Computed values

We ran r²SCAN on an O vacancy (charge +1; the missing O was bonded to 1 In, 1 Ga and 2 Zn; nearest metals Ga at 2.0 Å, In at 2.1 Å, Zn at 2.7 Å, Zn at 2.8 Å and In at 3.3 Å) in underdense amorphous InGaZnO4 of density 4.75 g/cm³ (remark: not checked against measurements; a learned potential made the glass; this form is never the stable one in HSE06) and found that its square root of the second central moment of the full EPR spectrum due to In, Ga and H hyperfine interactions is 375.8 mT, its overall ESR hyperfine broadening from In, Ga and H nuclei (standard deviation σ, single dominant nucleus excluded) is 80.6 mT and its spin-density participation ratio normalised to a cell of about 170 atoms is 0.058.
We ran r²SCAN on an O vacancy holding one H (charge 0; as H on metal; the missing O was bonded to 3 Ga; nearest metals Ga at 1.6 Å, Ga at 2.2 Å, Ga at 2.6 Å, Ga at 2.8 Å and Ga at 3.1 Å) in amorphous indium-gallium oxide (1:2 In:Ga) (remark: not checked against measurements; a learned potential made the glass; this form is never the stable one in HSE06) and found that its square root of the second central moment of the full EPR spectrum due to In, Ga and H hyperfine interactions is 196.2 mT, its overall ESR hyperfine broadening from In, Ga and H nuclei (standard deviation σ, single dominant nucleus excluded) is 56.6 mT and its spin-density participation ratio normalised to a cell of about 180 atoms is 0.043.